{"formula": "TiTaO₄", "sg": "P-4m2", "case": "cell parameters taken from YTaO₄", "xc": "DFT-r2SCAN", "average nearest-neighbor distance [Å]": 1.991, "mean Ti-site bond distance (CN = 4) [Å]": 2.018}
{"formula": "VGe₂As", "case": "sheet, under an in-plane biaxial strain of +1%", "xc": "DFT-PBE", "average nearest-neighbor distance [Å]": 2.513, "out-of-plane distance between the outermost atoms [Å]": 4.038, "d_min(As–first shell) [Å]": 2.459, "maximum first-shell bond length around arsenic [Å]": 2.667}
{"formula": "Au₄ZrS₄", "sg": "I-42m", "case": "cell parameters taken from Au₄TiS₄", "xc": "DFT-PBE", "average nearest-neighbor distance [Å]": 2.507, "mean Zr-site bond distance (CN = 4) [Å]": 2.489}
{"formula": "CsYMoWO₈", "sg": "P3m1", "case": "cell parameters taken from CsScMoWO₈", "xc": "DFT-PBE", "average nearest-neighbor distance [Å]": 1.933, "mean Y-site bond distance (CN = 6) [Å]": 2.231}
{"formula": "bismuth scandate", "sg": "P4mm", "case": "cell parameters taken from BiFeO₃", "xc": "rev-vdW-DF2", "average nearest-neighbor distance [Å]": 2.041, "mean Sc-site bond distance (CN = 5) [Å]": 1.999}
{"formula": "CdZnGa4O8", "sg": "F-43m", "case": "on the lattice of CdZnIn4O8", "xc": "DFT-PBE", "average nearest-neighbor distance [Å]": 2.162, "mean Ga-site bond distance (CN = 6) [Å]": 2.154}
{"formula": "zinc pyrophosphate", "sg": "C2/m", "case": "cell parameters taken from Zn₂V₂O₇", "xc": "DFT-PBE", "average nearest-neighbor distance [Å]": 1.649, "mean P-site bond distance (CN = 4) [Å]": 1.569}
{"formula": "W₂SiN", "sg": "P4/mmm", "case": "cell parameters taken from Nb₂SiN", "xc": "DFT-PBE", "average nearest-neighbor distance [Å]": 2.398, "mean W-site bond distance (CN = 6) [Å]": 2.410}
{"formula": "ZnCdSc4Se8", "sg": "C2", "case": "on the lattice of ZnCdIn4Se8", "xc": "DFT-PBEsol", "average nearest-neighbor distance [Å]": 2.515, "mean Sc-site bond distance (CN = 4) [Å]": 2.556}
{"formula": "Sc₃AlO₆", "sg": "Cm", "case": "cell parameters taken from Ga₃AlO₆", "xc": "DFT-PBEsol", "remark": "doubtful", "average nearest-neighbor distance [Å]": 1.848, "mean distance between the Sc site and its first-shell neighbors [Å]": 1.997}
{"formula": "WSO₆", "case": "sheet", "xc": "DFT-PBEsol", "average nearest-neighbor distance [Å]": 1.650, "out-of-plane distance between the outermost atoms [Å]": 7.853, "lattice parameter a [Å]": 3.117, "cell parameter along the b axis [Å]": 3.919, "mean S-site bond distance (CN = 5) [Å]": 1.926}
{"formula": "CoAgAl2", "sg": "P4/mmm", "case": "+2% uniaxial strain along [001], other dimensions held", "xc": "DFT-PBEsol", "average nearest-neighbor distance [Å]": 2.555, "d_min(Ag–first shell) [Å]": 2.846, "maximum first-shell bond length around silver [Å]": 2.851}
{"formula": "Ru3NiSi4", "sg": "Pm", "case": "-3.6% biaxial strain in the (100) plane, other dimensions held", "xc": "DFT-PBEsol", "average nearest-neighbor distance [Å]": 2.333, "d_min(Ru–first shell) [Å]": 2.338, "maximum first-shell bond length around ruthenium [Å]": 2.429}
{"formula": "PtTe", "sg": "R-3m", "case": "under uniaxial strain of +3% in the [1-100] direction, other dimensions fixed", "xc": "PBE+D3(BJ)", "average nearest-neighbor distance [Å]": 2.621, "d_min(Te–first shell) [Å]": 2.621, "maximum first-shell bond length around tellurium [Å]": 2.625}
{"formula": "Ti2TaRu3", "sg": "Cmmm", "case": "+0.75% shear strain between [001] and [100]", "xc": "DFT-PBEsol", "average nearest-neighbor distance [Å]": 2.650, "d_min(Ru–first shell) [Å]": 2.635, "maximum first-shell bond length around ruthenium [Å]": 2.688}
{"formula": "ZnSnS₂", "sg": "R-3m", "case": "cell parameters taken from ZnGeS₂", "xc": "DFT-PBEsol", "average nearest-neighbor distance [Å]": 2.539, "mean Sn-site bond distance (CN = 6) [Å]": 2.725}